First-principles data

aluminum nitride (AlN), pair made of Ca on the Al site and Sc on the Al site, charge 0, spin 1/2, about C1 symmetry, nucleus: Sc with 5 N at 2.01 to 2.88 Å, part of the defect, 4.0 Å from the atom with the most spin by DD-PBE0 on HSE06 geometries (remark: not checked against measurements) -> quadrupole coupling eQVzz/h of ⁴⁵Sc -9.72 MHz